Ti3SnO(100) slab (space group No. 221) | r²SCAN+rVV10 | γ_surf: 1.55 J m-2
ScNbRu2(311) slab (space group No. 216) | r2SCAN | γ_surf: 1.51 J m-2
Mg2ZnO3(001) slab (space group No. 139) | r2SCAN | γ_surf: 1.00 J m-2
ThSiC2(110) slab (space group No. 122) | r2SCAN | γ_surf: 1.27 J m-2
Tm4Rh7Ge6 (space group Im-3m), (211) surface | r2SCAN | γ_surf: 1.74 J m-2
Ti2Ta2Mo3Si2N10(0001) slab (space group No. 160) | r2SCAN | γ_surf: 0.04 J m-2
W4ReB2P(213) slab (space group No. 140) | r2SCAN | γ_surf: 2.16 J m-2
Pt2Zn(20-3) slab (space group No. 10) | r2SCAN | γ_surf: 1.53 J m-2
ordered Hf0.5Ti0.5Al(112) slab (space group No. 139) | r2SCAN | γ_surf: 1.73 J m-2
Nd14O20Se(12-31) slab (space group No. 147) | r²SCAN+U | γ_surf: 0.81 J m-2
CsYS2(10-11) slab (space group No. 166) | r²SCAN+rVV10 | γ_surf: 0.61 J m-2
Cu24Al7Sb(100) slab (space group No. 221) | r2SCAN | γ_surf: 1.49 J m-2
Mg34SiTe36(010) slab (space group No. 6) | r²SCAN+rVV10 | γ_surf: 0.46 J m-2
Ca4SiTe2(130) slab (space group No. 9) | r2SCAN (remark: may be polar) | γ_surf: 0.64 J m-2
NaAlSnP2(11-20) slab (space group No. 160) | r²SCAN+rVV10 | γ_surf: 0.83 J m-2
LaCu4Ag(211) slab (space group No. 216) | r2SCAN | γ_surf: 1.30 J m-2
Zr3Nb2Ga3B(21-30) slab (space group No. 193) | r2SCAN | γ_surf: 1.97 J m-2
TaV3Ru6(113) slab (space group No. 11) | r2SCAN | γ_surf: 2.64 J m-2
Lu2Sc3O7 (space group C2/m), (001) surface | r2SCAN | γ_surf: 1.50 J m-2
Ta3N5 (space group Cmcm), (023) surface | r²SCAN+rVV10 | γ_surf: 1.51 J m-2
BiSbS4(131) slab (space group No. 36) | r²SCAN+rVV10 | γ_surf: 0.44 J m-2
Cu2CdSiTeSe3(010) slab (space group No. 8) | r2SCAN | γ_surf: 0.49 J m-2
Cs8(NO2)(N3)7(010) slab (space group No. 7) | r2SCAN | γ_surf: 1.02 J m-2
As2Se2S(201) slab (space group No. 12) | r²SCAN+D4 | γ_surf: 0.19 J m-2
ZnAl3GeN5(001) slab (space group No. 4) | r2SCAN | γ_surf: 2.00 J m-2
TbNiRhAs2(112) slab (space group No. 129), nonmagnetic calculation | r2SCAN | γ_surf: 1.00 J m-2
Hf2Ni (space group I4/mcm), (321) surface, no spin | r2SCAN | γ_surf: 2.16 J m-2
half-Heusler HfNiSn (space group F-43m), (111) surface, no spin | r2SCAN | γ_surf: 1.96 J m-2
Ti2CuAuSi2(130) slab (space group No. 26) | r2SCAN | γ_surf: 1.77 J m-2
LiCoP(101) slab (space group No. 62), nonmagnetic calculation | r2SCAN | γ_surf: 1.12 J m-2
Zr6Pd2Ag(110) slab (space group No. 139) | r2SCAN | γ_surf: 1.83 J m-2
Zn4O3S (space group I-42m), (102) surface | r2SCAN | γ_surf: 0.79 J m-2